ScNiP (scandium nickel phosphide) (Pnma), (001)-oriented surface, 14.0 Å thick film
functional: r2SCAN
electron work function: 2.9 eV

Ti₃V₂C₅ (titanium vanadium carbide) (C2/m), (010)-oriented surface, 4.2 Å thick film
functional: v2-sregTM
electron work function: 3.8 eV

(001) intermetallic Ba₃Ag₂Sn₂ surface (C2/m), 7.8 Å thick film
functional: HSE06
electron work function: 2.5 eV

LiInF3 (P-1), (110) surface, 8.8 Å film
functional: PBEsol
electron work function: 5.2 eV